First-principles data

Compound  Symmetry  Case  Method  Remark  E_f [eV]  expt.
Hf1 Mo1 N2  P-6m2, no. 187  neutral interstitial oxygen (O(i)), 36-atom supercell, referenced to the pure elements  rVV10  doubtful: it includes the strain energy of another functional's geometry  0.10  -
In2 P2 Sr1  P63/mmc, no. 194  neutral phosphorus monovacancy (VP), 30-atom supercell, referenced to the pure elements  PET-OMat-S (machine-learned potential)  -  2.07  -
Ge3 N8 Si3  R3, no. 146  neutral silicon monovacancy (VSi), 28-atom supercell, referenced to the pure elements  PET-OMat-S (machine-learned potential)  -  9.66  -
2H-AuAlO2  -  neutral oxygen monovacancy (VO), 32-atom supercell, referenced to the pure elements  MACE-MPA-0 (machine-learned potential)  -  3.84  -
Cu  I4/mmm, no. 139  neutral single vacancy (VCu), -0.8% biaxial (001) strain, 27-atom supercell, elemental reference states  PBEsol  doubtful: it includes the strain energy of another functional's geometry  1.84  Cu (Fm-3m): vacancy formation energy 1.17 eV (monovacancy, trapping model analysis, positron annihilation)
Si1 Ti1  Cmmm, no. 65  neutral antisite silicon on the titanium sublattice (SiTi), Si-rich case, periodic cell with 32 atoms  LDA  doubtful: it includes the strain energy of another functional's geometry  0.23  -
Ga1 In2 N3  P3m1, no. 156  neutral antisite indium on the gallium sublattice (InGa) (site 2 of 2), 36-atom supercell, referenced to the pure elements  PBEsol  -  0.69  -
Cu2 Fe1 S1 Se2  P3m1, no. 156  neutral selenium monovacancy (VSe) (site 2 of 4), 36-atom supercell, referenced to the pure elements  PBEsol  -  1.15  -
Au5 Cu1 Sn6  P-3m1, no. 164  neutral gold monovacancy (VAu) (site 3 of 3), 36-atom supercell, referenced to the pure elements  LDA  doubtful: it includes the strain energy of another functional's geometry  0.87  -
Sn2HfGeSi2N8  Pm  neutral N vacancy (site 5 of 8), 28-atom cell, from the pure elements  LDA  -  2.08  -
Mg1 O2 Zn1  R-3m, no. 166  neutral magnesium monovacancy (VMg), 64-atom supercell, referenced to the pure elements  PBEsol  -  7.02  -
HfZrO4  Pc  neutral Hf interstitial, 24-atom cell, from the pure elements  r2SCAN  doubtful: it includes the strain energy of another functional's geometry  5.02  -
Li1 Na1 Pt4  F-43m, no. 216  neutral sodium monovacancy (VNa), 24-atom supercell, referenced to the pure elements  PBEsol  -  2.49  -
wurtzite CdSe  P63mc, no. 186  neutral selenium monovacancy (VSe), Cd-rich case, periodic cell with 36 atoms  PBE  -  1.55  -
K6Si2O7  P21/c  neutral H interstitial, 30-atom cell, from the pure elements  PBEsol  doubtful: it includes the strain energy of another functional's geometry  1.80  -
Ag1 Mg1  P3m1, no. 156  neutral magnesium monovacancy (VMg) (site 6 of 6), Mg-rich case, periodic cell with 48 atoms  PBE  doubtful: it includes the strain energy of another functional's geometry  0.89  -
Ag  -  neutral single vacancy (VAg), 27-atom supercell, referenced to the pure elements  PBE  doubtful  0.66  Ag (Fm-3m): vacancy formation energy 1.1 eV (average of experimental values)
Cr3Si-type Mo3Os  -  neutral interstitial oxygen (O(i)), Os-rich case, periodic cell with 32 atoms  PBEsol  -  -0.27  -
Br4 Cs1 K1 Pd1  Pmmm, no. 47  neutral potassium monovacancy (VK), 28-atom supercell, referenced to the pure elements  PBE  -  4.13  -
C1 Si3  P-4m2, no. 115  neutral silicon monovacancy (VSi) (next to 2 C), C-rich case, periodic cell with 32 atoms  r2SCAN  -  1.37  -
Al4 C5 Zr2  R-3m, no. 166  neutral antisite aluminum on the zirconium sublattice (AlZr), 44-atom supercell, referenced to the pure elements  PBE  doubtful: it includes the strain energy of another functional's geometry  3.44  -
Al1 Ga1 P2  P-4m2, no. 115  neutral gallium monovacancy (VGa), 32-atom supercell, referenced to the pure elements  PBEsol  -  4.65  -
Sc3In2N5  R-3m  neutral N vacancy (next to 6 In), 30-atom cell, from the pure elements  optB88-vdW  doubtful: it includes the strain energy of another functional's geometry  1.74  -
As1 Ga6 P5  Pmm2, no. 25  neutral antisite arsenic on the phosphorus sublattice (AsP) (site 3 of 3), 24-atom supercell, referenced to the pure elements  SevenNet-l3i5 (machine-learned potential)  -  0.14  -
Al3 As5 Ga3 N1  Pmm2, no. 25  neutral aluminum monovacancy (VAl) (site 3 of 3), 24-atom supercell, referenced to the pure elements  LDA  doubtful: it includes the strain energy of another functional's geometry  3.90  -
chalcopyrite AgInSe2  -  neutral antisite indium on the silver sublattice (InAg), 32-atom supercell, referenced to the pure elements  PET-OMat-S (machine-learned potential)  -  0.30  -
L-SbOF  Pnma, no. 62  neutral fluorine monovacancy (VF), 24-atom supercell, referenced to the pure elements  SevenNet-0+D3(BJ) (machine-learned potential)  -  3.91  -
Mo1 S2 Te2 W1  P3m1, no. 156  neutral interstitial lithium (Li(i)), 24-atom supercell, referenced to the pure elements  LDA  doubtful: it includes the strain energy of another functional's geometry  -1.38  -
fcc Ir  Fm-3m  neutral Ir interstitial, 27-atom cell, from the pure elements  PBEsol  doubtful  11.81  -
InGaN2  P3m1  neutral In vacancy (site 1 of 3), 36-atom cell, from the pure elements  PBE+D3(BJ)  doubtful: it includes the strain energy of another functional's geometry  5.70  -
Mo1 S1 Se1  Pnma, no. 62  neutral molybdenum monovacancy (VMo), 24-atom supercell, referenced to the pure elements  rVV10  -  4.86  -
Al1 Ba2 Sb1  Amm2, no. 38  neutral barium monovacancy (VBa) (next to 4 Al, 8 Ba and 3 Sb), 32-atom supercell, referenced to the pure elements  PBE  -  1.97  -